First-principles data

Crystal; Symmetry; Case; Functional; Cell volume per atom [Å³/atom]
tetragonal ordered In0.5Al0.5N; I-42d, no. 122; -1% uniaxial strain along [001]; SevenNet-0 (machine-learned potential); 13.1